formula, symmetry, case, method, E_surf [J/m²]
TaAl2, Pnma, (210) surface, r2SCAN, 1.75
PdV2O6, "C2/c, no. 15", (11-1) facet, r2SCAN, 0.50
W2N3, "Cm, no. 8", (13-2) facet, r2SCAN, 2.61
Hf3Os3GeSb2, "P-62m, no. 189", (10-10) facet, r2SCAN, 1.56
MgZn2S3, "Cmc21, no. 36", (310) facet, r2SCAN, 0.54
Sc5Si3, "P63/mcm, no. 193", (0001) facet, r2SCAN, 1.43
Co2CrAl, "Fm-3m, no. 225", (100) facet, r2SCAN, 2.77
La2Ni2Ag, "Cmmm, no. 65", "(061) facet, spin polarisation off", r2SCAN+rVV10, 1.10